Crystal & Space group & Case & Functional & Remark & Result \\
\hline
α-MoB & - & orientation-averaged, single crystal, diffuse surface scattering (p = 0) & PBEsol + a Boltzmann size-effect model & not checked against measurements; its bulk resistivity comes from a calculation that missed its lab check & resistivity of a 5 nm wide square wire at 295 K 34.0 micro-ohm cm; resistivity of a 10 nm wide square wire at 295 K 23.3 micro-ohm cm; resistivity of a 20 nm wide square wire at 295 K 18.0 micro-ohm cm; resistivity of a 50 nm wide square wire at 295 K 15.0 micro-ohm cm \\
orthorhombic CaAg$_{2}$ & Imma, orthorhombic & (001) single crystal, in-plane transport perpendicular to [100], fully diffuse surface scattering (p = 0) & r2SCAN + a Boltzmann size-effect model & not checked against measurements; its bulk resistivity comes from a calculation that missed its lab check & resistivity of a 5 nm wide square wire at 295 K 39.5 micro-ohm cm; resistivity of a 10 nm wide square wire at 295 K 25.1 micro-ohm cm; resistivity of a 20 nm wide square wire at 295 K 17.6 micro-ohm cm \\